Calculated properties

- HfS2Cl2, Te substituting for Cl in a sheet, 1 in 12: r²SCAN substitutional energy 2.94 eV
- NiB in Cmcm, Li substituting for Ni, 1 in 12: r2SCAN+rVV10 substitutional energy 0.76 eV
- NiAs-type AlAs, point defect Si_As, 1 of 36 replaced: HSE (remark: doubtful: it includes the strain energy of another functional's geometry) substitutional energy 1.66 eV
- monoclinic intermetallic ZnAl3 in C2/m, No. 12, point defect In_Zn, 1 of 9 replaced: r²SCAN substitutional energy 0.52 eV
- cubic intermetallic Pt7Cu in Fm-3m, No. 225, point defect Pd_Pt (next to 12 Pt), 1 of 28 replaced: BEEF-vdW substitutional energy 0.03 eV
- ZrMnPt2 in I4/mmm, Ag substituting for Pt, 1 in 16: r²SCAN substitutional energy 1.98 eV
- tetragonal scandium titanium rhodium boride (Sc2TiRh5B2) in P4/mbm, No. 127, point defect Se_B, 1 of 8 replaced: BLYP (remark: doubtful: it includes the strain energy of another functional's geometry) substitutional energy 1.81 eV
- tetragonal magnesium zirconium oxide (Mg2ZrO4) in I4_1/amd, No. 141, point defect Na_Mg, 1 of 8 replaced: LDA (remark: doubtful: it includes the strain energy of another functional's geometry) substitutional energy 4.75 eV
- monoclinic As5 Ga4 In2 P1 in Cm, No. 8, point defect Al_In (next to 2 As and 2 P), 1 of 6 replaced: r2SCAN+SOC (remark: doubtful: it includes the strain energy of another functional's geometry) substitutional energy -0.56 eV
- cubic B1 C4 Cu1 N4 in P-43m, No. 215, point defect Pt_Cu, 1 of 4 replaced: GGA-PBEsol substitutional energy 2.64 eV
- Mn5Si3-type Nb5Si3, point defect Rh_Nb (8-fold site), 1 of 20 replaced: GGA-PBEsol substitutional energy 0.31 eV
- rhombohedral Ag3 N1 O3 Se1 in R3c, No. 161, point defect I_Se, 1 of 4 replaced: HSE (remark: doubtful: it includes the strain energy of another functional's geometry) substitutional energy 3.65 eV